First-principles data

Formula	Method	Remark	log₁₀ of the second-order rate constant (cm³ molecule⁻¹ s⁻¹) in the infinite-pressure limit at 100 °C	log₁₀ of the second-order rate constant (cm³ molecule⁻¹ s⁻¹) in the infinite-pressure limit at 200 °C	log₁₀ of the second-order rate constant (cm³ molecule⁻¹ s⁻¹) in the infinite-pressure limit at 300 °C	log₁₀ of the second-order rate constant (cm³ molecule⁻¹ s⁻¹) in the infinite-pressure limit at 400 °C
gas-phase abstraction MoH2(EtCp)2 + H → MoH2(cyclo[C(CH2CH2)CHCHCHCH])(EtCp) + H2	transition-state theory with Eckart tunneling on PBE0-D3(BJ)//ωB97X-D3(BJ)	not checked against measurements	-14.3	-13.6	-13.1	-12.7